{"formula": "C2H2 on p(2×2)-O/Ir(111), 0.25 ML O in fcc hollows", "case": "coverage 0.98 per nm², intact", "xc": "r2SCAN+rVV10", "remark": "a bond of the surface opens", "minimum C-Ir distance between adsorbate C and surface Ir [Å]": 2.11, "minimum C-O distance between adsorbate C and surface O [Å]": 1.26, "largest change in d(C–C) from the free to the adsorbed molecule [Å]": 0.226, "largest change in carbon-hydrogen bond length on adsorption [Å]": 0.035}